Calculated properties

crystal	symmetry	system	method	result
2H-SiC	P6$_3$mc	+1.2% [1$\bar{1}$00] uniaxial strain	GFN1-xTB (tight binding)	strain energy per atom 1.771 meV per atom; σ$_{uniaxial}$ (tensile > 0) 4.178 GPa
InAlZnO$_4$	R3m	biaxial ε$_∥$ = +2%, (0001) plane	SevenNet-0 (machine-learned potential)	strain energy per atom 6.882 meV per atom; mean biaxial stress (tension positive) 4.602 GPa